* Ni2 Sc1 Y5 Zn4 (C2/m, #12): PBEsol bulk modulus 77 GPa
* half-Heusler ZrPdGe: PBEsol bulk modulus 144 GPa
* As2 Ca2 P1 Sr1 (Amm2, #38): MACE-MPA-0 (machine-learned potential) bulk modulus 47 GPa
* Sc2N (P63mc): PBEsol bulk modulus 105 GPa
* As1 Cr1 Te1 (P213, #198): PET-OMat-S (machine-learned potential) bulk modulus 70 GPa
* Br3 Cs1 Pd1 (C2/m, #12): PBEsol bulk modulus 9 GPa
* Hg1 S1 Se2 Zn2 (Imm2, #44): Stillinger-Weber (force field) bulk modulus 67 GPa
* CuInSe2 (copper indium diselenide) (I-42m, #121): HSE06 bulk modulus 21 GPa [experimental value: CuInSe2 (I-42d): bulk modulus = 75 GPa]
* Hf1 N7 Ti4 Zr2 (R3m, #160): PET-MAD-S 1.6 (machine-learned potential) bulk modulus 231 GPa
* ordered In0.5Al0.5P0.5As0.5 (P2221, #17): HSE06 bulk modulus 73 GPa
* Al5 Co2 Ta1 (I4/mmm, #139): EAM (force field) (remark: doubtful: it relaxed to a cell whose proportions differ from the given one's by over 8%) bulk modulus 122 GPa
* Cu1 In1 Pd2 (P3m1, #156): PET-MAD-S 1.6 (machine-learned potential) bulk modulus 123 GPa
* Mn2CuAs2O8 (P-1): PBEsol bulk modulus 73 GPa
* Cu1 Se1 Te1 Ti6 (P-6, #174): SevenNet-0 (machine-learned potential) bulk modulus 110 GPa
* HfZr2TiN4 (P4mm): PET-OMat-S (machine-learned potential) bulk modulus 244 GPa
* ordered PbS0.25Se0.5Te0.25 (R3m, #160): PET-OMat-S (machine-learned potential) bulk modulus 43 GPa
* Co1 Cu16 Ru1 (C2/m, #12): MACE-MPA-0 (machine-learned potential) bulk modulus 139 GPa
* Ba1 Ga2 Se4 (Cccm, #66): r2SCAN bulk modulus 29 GPa
* B1 C1 Ga2 Zr8 (P422, #89): MACE-MPA-0 (machine-learned potential) bulk modulus 102 GPa
* ordered Mg1.5Zn0.5AgF5 (Cm, #8): PBEsol bulk modulus 73 GPa
* CsAlSe2 (C2/c): MACE-MPA-0 (machine-learned potential) bulk modulus 15 GPa
* Al3 Ga2 Ir1 Sc3 (P-62m, #189): PET-OMat-S (machine-learned potential) bulk modulus 99 GPa
* AlInSe5 (Cc): PET-MAD-S 1.6+D3(BJ) (machine-learned potential) bulk modulus 19 GPa
* In1 Ru1 Zr1 (Cmcm, #63): PBEsol bulk modulus 124 GPa